First-principles data

| Formula | Case | Method | Remark | Si 2p chemical shift relative to the same atom in the absence of the defect [eV] |
|---|---|---|---|---|
| SiO2/Si(001) | Si atom (bonded to 1 O at 1.67 Å and 3 Si at 2.36 to 2.57 Å; 1.4 Å from the defect's centre; 0.6 Å into the Si from the interface) at an O vacancy (charge 0; 0.5 Å into the amorphous SiO2 from the interface) in a stack | HSE06 ΔSCF | atoms' shifts narrowly missed their lab check; one small model of the interface; the frozen core made Si's shifts 12% too large in test molecules | -0.50 |